Simulation summary

| Compound | Symmetry | System | Method | Remark | Result |
|---|---|---|---|---|---|
| Au3PS4 | Pmn21 | - | hybrid DFT (HSE06) | - | lowest optical phonon at the zone centre (negative if imaginary) -52.34 cm⁻¹ |
| ZrCuGa2 | P4/nmm | - | DFT (PBEsol) | - | volume 16 Å³ per atom |
| CF$_2$Sc$_2$ | P-3m1 | - | WC | doubtful: it includes the strain energy of another functional's geometry | formation energy -2.6 eV per atom |
| BeHgMg$_2$Te$_6$Zn$_2$ | C2 | +2.25% shear strain between [100] and [010] | DFT (r2SCAN) | - | lowest optical phonon at the zone centre (negative if imaginary) 35.05 cm⁻¹; mean electronic relative permittivity 7.244; long-wavelength refractive index (mean over directions) 2.692 |
| ordered In$_{0.5}$Ga$_{0.5}$Bi | P3m1 | - | DFT (PBEsol) | - | elastic constant C33 75.03 GPa; elastic constant C44 14.37 GPa; Poisson's ratio (Hill average) 0.310; longitudinal speed of sound in a polycrystal 2.900 km/s; transverse speed of sound in a polycrystal 1.522 km/s; elastic Debye temperature 155.3 K |
| NbNi$_2$TiZn$_2$ | P-3m1 | at 10 GPa | hybrid DFT (HSE06) | - | density of states within about 0.2 eV of the Fermi level 0.338 states/eV per atom |
| NaLi3Cl4 | Imm2 | - | DFT (PBEsol) | - | volume 21 Å³ per atom |
| O$_4$PdTe | C2/c | - | DFT (PBEsol) | doubtful | hole mass (harmonic mean over directions) 3.823 m_e |